Calculated properties

Calculations on Th3P4-type La$_{3}$Te$_{4}$ (relaxed using the r2SCAN functional) with HSE (remark: without dispersion, so weakly bound layers or chains may lie too far apart) yield a resistivity–mean free path product, constant-λ approximation of 29.0 ×10⁻¹⁶ Ω m².

With HSE06 ΔSCF on r2SCAN+rVV10 geometries, we obtain for an O atom (in a molecule with no bond to the surface; bonded to C and Hf) of intact adsorbed Hf(MeCp)2Me(OMe) on amorphous SiO2 with 4.1 Si-CH3 per nm² (coverage 0.69 per nm²) (remark: its lab check passed, but had no case like this; one small patch, and a learned potential made the glass) an O 1s core-electron binding energy (CEBE) from the adsorbate-free substrate's vacuum level on a scale anchored to one measured line of 535.57 eV and a binding energy offset of the oxygen 1s photoemission peak from the substrate's own peak of -1.70 eV.

With PBE0-D3(BJ)/SMD//B3LYP-D4, we obtain for the aqueous cleavage of the Sn-O bond of Sn(OH)3-OGa(OH)2(H2O) (a cluster model of an oxide of In, Ga, Zn or Sn, such as IGZO or ITO) by water (pure-water hydrolysis, 3 explicit water molecules added) (remark: this method missed its lab check; the change with temperature is unreliable; the metal has fewer neighbors than in many solids, so may react far more easily than its film; the metal may hold too few waters; ωB97M-V's barriers on metals are below measured ones; forms with a further bridge, which can be much lower, were left out) a log10 of the Eyring rate constant per bond (s⁻¹) in pure water at 80 °C of 7.2 and a log10 of the Eyring rate constant per bond (s⁻¹) in pure water at 160 °C of 8.2.

Calculations on B migration by the interstitial mechanism in Cu (Fm-3m) (path: the lowest for long-range travel) with GGA-PBEsol (remark: this method missed its lab check) yield a lowest principal value of the migration dipole tensor, P$_{saddle}$ − ⟨P$_{ground}$⟩ with the ground state averaged over its orientations (positive when it dilates the lattice) of -6.3 eV, an intermediate principal value of the saddle-point elastic dipole tensor relative to the orientation-averaged ground state (positive = expansive) of -1.2 eV and a largest principal value of the saddle-point elastic dipole tensor relative to the orientationally averaged ground-state dipole tensor (positive for lattice expansion) of 12.5 eV.

Calculations on a vacancy on an outer site of N in free-standing monolayer MoSi2N4 with HSE (remark: such sites, shapes and spins missed their lab check) yield a N_↑ − N_↓ (q = +1) of 0.0 Bohr magnetons, a N_↑ − N_↓ (q = 0) of 1 Bohr magnetons and a N_↑ − N_↓ (q = -1) of 0.0 Bohr magnetons.

Calculations on C$_{2}$H$_{5}$I → CH$_{2}$I + CH$_{3}$ (gas phase) (parent molecule: iodoethane) with PBE0-D3(BJ)//ωB97X-D3(BJ) (remark: not checked against measurements) yield a bond strength (BDE, 0 K) of 3.72 eV.

Calculations on the gas-phase dissociative ionization e⁻ + InCl2(OEt) → InCl(OEt) + Cl⁺ + 2 e⁻ with r2SCAN-D4//ωB97X-D3(BJ) (remark: not checked against measurements) yield a thermodynamic threshold energy at 0 K of 16.64 eV.

Calculations on gaseous CrCl (name: chromium monochloride) with CCSD(T)//ωB97X-D3(BJ) (remark: not checked against measurements; a ground state's spin is unsure) yield an electron affinity E(optimized neutral) − E(optimized anion) of 1.12 eV and a VDE of the anion of 1.34 eV.

With HSE06-D3//r2SCAN+rVV10, we obtain for H$_{2}$S adsorption complex on hydroxylated α-Al$_{2}$O$_{3}$(0001) (5.1 terminal OH/nm², 5.1 bridging OH/nm²) (not dissociated, surface concentration 0.73E14 cm-2) (remark: not checked against measurements) an E$_{slab}$+ads − E$_{slab}$ − E$_{ads}$,free of -0.53 eV.

Calculations on gaseous RhCl(CO)2 (name: dicarbonylchlororhodium) with ωB97M-V without VV10//ωB97X-D3(BJ) (remark: not checked against measurements) yield an average static electronic dipole polarizability of 11.7 Å3.

Calculations on perovskite SrTiO3 with 1 Hf for Ti in 4 formula units ((001) film at +1% biaxial strain, space group P1, pseudocubic axes a ≤ b, single domain at 0 K and fixed strain) with GGA-PBEsol (remark: the same calculation in r2SCAN+rVV10 missed its lab check; for one orientation of the dopants; the cell is polar, so this may be a frozen ferroelectric's response; omits the quantum motion that keeps real SrTiO3 non-polar) yield an isotropic average of the static dielectric tensor of 61.1, a static relative permittivity along the film normal of 53.9, a static dielectric constant ε$_{0}$ in the a direction of 63.0, a static permittivity in the b direction of 66.3 and a static k value in the c direction of 53.9.

With DD-PBE0, we obtain for missing oxygen atom in an amorphous InGaZnO$_{4}$ network quenched at 270 K/ps (number of atoms: 168, sample index: 4) (remark: a learned potential made the glass; not checked against measurements) a (+2/0) charge transition level below the conduction band minimum, between the most stable site of each charge state of -0.03 eV.

Calculations on an In atom (neighbours O at 2.13, 2.17, 2.18 and 2.18 Å; nearest metal Zn at 3.11 Å; 2.03 Å from the defect) with the most spin in its sphere at an O vacancy holding one H (charge 0; as H on metal; the missing O was bonded to 2 In and 1 Zn; nearest metals In at 2.0 Å, In at 2.0 Å, Zn at 3.0 Å, Zn at 3.3 Å and In at 3.7 Å) in amorphous In-Zn-O with In:Zn = 2:1 with LAK on r2SCAN geometries (remark: a learned potential made the glass; it may ionize in a larger cell; this form is never the stable one in HSE06) yield a s-channel spin population in the atom's projector augmented-wave sphere of 0.155 electrons, a p spin population ρ$_{p}$ inside the atom's PAW sphere of 0.096 electrons and a d contribution to the atomic spin moment inside the PAW sphere of -0.001 electrons.

With rev-vdW-DF2, we obtain for Ta on Mo's site beside O on S's site in free-standing monolayer 2H-MoS2 (remark: such values missed their lab check) a transition level ε(+1/0) measured from the VBM of -0.25 eV, a transition level ε(+1/0) measured down from the CBM of 1.97 eV, a vacuum-aligned ε(+1/0) of -6.41 eV, a transition level ε(0/-1) measured from the VBM of 0.60 eV, a transition level ε(0/-1) measured down from the CBM of 1.13 eV and a vacuum-aligned ε(0/-1) of -5.56 eV.

With r2SCAN+rVV10, we obtain for Ti on free-standing 1L h-BN with a V_B whose 3 under-coordinated rim atoms are replaced by O (remark: this method missed its lab check) a maximum binding energy over all sites, relative to the free atom (positive = bound) of 1.24 eV, a penetration transition-state energy vs. free atom of 0.53 eV, a most favorable site energy measured from bulk titanium of 3.64 eV, a relative energy of the pass-through transition state (zero: Ti atom in its bulk) of 5.40 eV, an energy of the most strongly bound site measured from the adatom state on the pristine sheet of -0.40 eV and an energy difference between the penetration transition state and an adatom on the pristine sheet, positive if the transition state is higher of 1.36 eV.

Calculations on Au on Ni's site in Ni (Fm-3m) with RPBE yield a local moment of the impurity atom of 0.0 Bohr magnetons and a change in total magnetic moment due to the defect of -1.0 Bohr magnetons.

Calculations on the reaction MoCp(NH)* → Mo(Cp)* + NH* on Mo/N-terminated β-Mo2N(001) with rev-vdW-DF2 (remark: this method missed its lab check) yield an intrinsic activation energy of the surface step, from the adsorbed reactant of 1.06 eV.

Calculations on IrAl (CsCl prototype), Σ5 (310)[001] symmetric tilt GB, Cl on Al site (solute concentration at the boundary of 1 atom/0.85 nm²) with GGA-PBEsol (remark: not checked against measurements) yield a Rice-Wang change in work of separation per solute atom, solute left in its as-cleaved position (negative if embrittling) of -2.50 eV.

Calculations on wurtzite Al$_{0.75}$Sc$_{0.25}$N containing 8.33 at.% boron relative to total cations ((0001) epitaxial film, biaxial strain of 0%, alloy modelled by one Al$_{32}$Sc$_{12}$B$_{4}$N$_{48}$ SQS, spatially uniform P reversal passing through hexagonal BN-like layers) with HSE06 on r2SCAN+rVV10 geometries (remark: not checked against measurements) yield a polarization switching barrier of 206.4 meV per formula unit.

Calculations on interstitial hydrogen in amorphous gallium zinc oxide (Ga:Zn = 1:2) (number of atoms: 156, sample index: 5) with HISS + transition-state theory with r2SCAN prefactors (remark: a learned potential made the glass; the activation energy is too high, to judge by measurements) yield a log10(D [cm²/s]) (q = +1, T = 100 °C) of -21.2, a log10(D [cm²/s]) (q = +1, T = 200 °C) of -17.1, a log10(D [cm²/s]) (q = +1, T = 300 °C) of -14.4 and a log10(D [cm²/s]) (q = +1, T = 400 °C) of -12.5.

With rev-vdW-DF2, we obtain for the reaction O2* → 2 O* on Rh(111) precovered with 6.0 Cl per nm² (1.01 nm² cell) (remark: this method missed its lab check on clean surfaces' barriers) an intrinsic activation energy of the surface step, from the adsorbed reactant of 0.29 eV, a reverse activation barrier from the separately adsorbed products of 2.30 eV and a ΔE$_{TS}$ relative to the clean surface (gas-phase reference for both) of 0.63 eV.

Calculations on substitutional Mo on the Al site at the Σ3 (111)[1$\bar{1}$0] symmetric tilt grain boundary of CsCl-type NiAl (lowest-energy site, one solute atom per 0.57 nm²) with r²SCAN yield a distance between the molybdenum solute and its closest nickel neighbor of 2.58 angstrom, a distance between the molybdenum solute and its closest aluminum neighbor of 2.94 angstrom, a Q$_{Bader}$(Mo solute) of 0.56 e, an on-site moment of the Mo solute by Hirshfeld population analysis of 0.00 Bohr magnetons and a V$_{Vor}$(Mo solute) of 13.8 Å3.

Calculations on the gas-phase reaction SiI2 → SiI + I with r2SCAN+rVV10//PBE0-D3(BJ) yield a molar reaction enthalpy at 298 K of 271.6 kJ mol⁻¹.

Calculations on the reactant complex of the gas-phase ligand exchange Si(CH3)3(N(CH3)2) + AlH3 → SiH(CH3)3 + AlH2(N(CH3)2) (spin-zero state) with PW6B95-D3(BJ)//ωB97X-D3(BJ) (remark: not checked against measurements) yield an enthalpy change from the free reactants at 298 K of -126.1 kJ mol⁻¹.

With ωB97M-V//PBE0-D3(BJ) in PySCF, we obtain for the gas-phase reaction BMe2(NEtMe) → BHMe2 + MeN=CHMe (remark: not checked against measurements) a ΔH‡_298K for a single step of 228.7 kJ mol⁻¹.

With r2SCAN ΔSCF on r2SCAN+rVV10 geometries, we obtain for an O atom (bonded to C, and to Hf of the surface) of intact adsorbed HCOOH on fluorinated monoclinic HfO2(-111), with 18.3 F per nm² (coverage 0.76 per nm²) (remark: its lab check passed, but had no case like this; the surface is metastable, as it has a lower form; a bond of the surface opens) an O 1s core-electron binding energy (CEBE) from the adsorbate-free substrate's vacuum level on a scale anchored to one measured line of 539.73 eV, a binding energy offset of the oxygen 1s photoemission peak from the substrate's own peak of 1.90 eV, an O 1s initial-state shift vs. the substrate line of 0.47 eV and a relaxation contribution to the O 1s chemical shift with respect to the substrate peak of 1.43 eV.

Calculations on interstitial C in a stack of amorphous HfO2 between TiN(001) electrodes with 5.2 more O per nm² (in the electrode's outer plane at interface 1, 8.6×10¹³ per cm²) with HSE (remark: one site in one model; includes another atom's leaving its site; includes a wider rearrangement of the stack; not checked against measurements) yield a formation energy at the electrode's Fermi level (against graphite) of 2.21 eV.

Calculations on the reaction Mo(CO)6 → MoC6O6(NH2)* (in which the surface's Si-N bond parts, with what it took from the surface in brackets) at a full inhibitor layer of acetylacetone (enol) (bound by Hacac + NH2* → C5H7O2* + NH3; 3.4 per nm²), less one molecule per cell, on NH$_{2}$/NH-terminated amorphous Si$_{3}$N$_{4}$ (4.3 NH$_{2}$/nm², 4.3 NH/nm²) (surface cell area 1.16 nm², p = 10 Pa) with transition-state theory on r2SCAN+rVV10 (remark: not checked against measurements; an unconfirmed saddle; its edge-sharing tetrahedra may be unusually reactive; one patch of a glass that a learned potential made; the product can fall back, so it assumes a further step that takes 1 s; the slab has a lower form; with estimated vibrations) yield a log10(net TOF / s⁻¹) at 150 °C, without competing reactions of -15.0, a log10(net TOF / s⁻¹) at 250 °C, without competing reactions of -14.7 and a log10(net TOF / s⁻¹) at 350 °C, without competing reactions of -14.4.

Calculations on an isolated system of one neutral selenium atom and one neutral platinum atom (lowest-lying state found, measured from the free-atom dissociation limit) with scalar-relativistic ωB97M-V (remark: not checked against measurements) yield a potential energy of interaction with the atoms 0.8 Å apart of 554.0 eV, a potential energy of interaction with the atoms 0.9 Å apart of 341.3 eV and a potential energy of interaction with the atoms 1 Å apart of 212.2 eV.

Calculations on B migration toward the Si-terminated (10$\bar{1}$2) face of TaSi$_{2}$ from below (1.0 B/nm², subsurface (≤ 2.15 Å deep) → surface, most stable site of each) with r2SCAN+rVV10 + harmonic transition-state theory on rescaled rev-vdW-DF2 geometries and vibrations (remark: not checked against measurements) yield a decadic logarithm of the 200 °C rate coefficient in s⁻¹ of 2.2, a decadic logarithm of the 300 °C rate coefficient in s⁻¹ of 4.1 and a decadic logarithm of the 400 °C rate coefficient in s⁻¹ of 5.4.

Calculations on La$_{Ga}$–Va$_{Ga}$ in wurtzite gallium(III) nitride (lowest-energy structure on the migration pathway) with GGA-PBEsol (remark: a rival form or path lies close; not checked against measurements) yield a lowest diagonal component of the elastic dipole tensor in its principal axes, for charge state -3 and a Fermi level at the valence band edge (positive if it swells the crystal) of 2.5 eV, a middle principal elastic dipole moment at charge -3, Fermi level at VBM (sign convention: positive expands the crystal) of 24.1 eV and a highest principal component of the elastic dipole tensor, P$_{max}$ (charge state -3, Fermi level at the valence band maximum, positive for expansion of the host) of 28.3 eV.

Calculations on the reaction Ta(N(CH3)2)N* → Ta(N(CH3)2)* + N* on N-terminated ε-TaN(10-11) with optB88-vdW//rev-vdW-DF2 (remark: the same calculation in rev-vdW-DF2 missed its lab check; the saddle has no imaginary mode on a rigid slab) yield an intrinsic activation energy of the surface step, from the adsorbed reactant of 1.34 eV.